Calculated properties

MgBeMn₂Te₄ (Cm), +1.5% uniaxial strain along [010] by hybrid DFT (HSE06) => calculated band gap 2.62 eV
Li₂TlAsS₄ (I4̄2m), +1.5% biaxial strain in the (100) plane, other dimensions held by hybrid DFT (HSE06) => calculated band gap 2.46 eV
C₂₄H₁₄N₂O₂Se₂ (P2₁/c) by r²SCAN+D3(BJ) => calculated band gap 1.03 eV
LaRuIrAsP (C222) by hybrid DFT (HSE06) => calculated band gap 0.00 eV
MnFe₂CoNi (Fmm2), +2% uniaxial strain along [010] by hybrid DFT (HSE06) => calculated band gap 0.00 eV
MnWB (P4/mbm), on the lattice of MoWB by hybrid DFT (HSE06) => calculated band gap 0.00 eV
IrCu₄Al₅ (C2/m) by hybrid DFT (HSE06) => calculated band gap 0.00 eV
FePdNi (C2/m) by HISS => calculated band gap 0.00 eV
Ge6SnTe8 (R-3), +1.5% shear strain between [11-20] and [0001] by r²SCAN0 => calculated band gap 0.89 eV
TlCaSbCl₆ (P312) by hybrid DFT (HSE06) => calculated band gap 3.98 eV
Sn2SSe, sheet, +2.25% biaxial strain in its plane by DFT-PBEsol => calculated band gap 1.09 eV
ordered Mg₀.₅Cd₀.₅Se (Amm2), +0.5% biaxial strain in the (100) plane by hybrid DFT (HSE06) => calculated band gap 2.33 eV
HfMnAuRh (F-43m), on the lattice of HfMnIrRh by WC => calculated band gap 0.00 eV
C4H10N2S4 (P21/c), +4.5% shear strain between [010] and [001] by DFT (LDA) => calculated band gap 0.33 eV
InGa2AlP4 (P-42m) by LAK => calculated band gap 2.19 eV
BiTlF6 (Fm-3m), -2.4% uniaxial strain along [001] by DFT-PBEsol => calculated band gap 1.88 eV